GGA-PBE gives Ni6CuAgAl8 in Cmmm (remark: doubtful: it includes the strain energy of another functional's geometry) an E_mix (ref. Ni3AgAl4 and Ni3CuAl4, both Cmmm) of 7.003 meV atom⁻¹.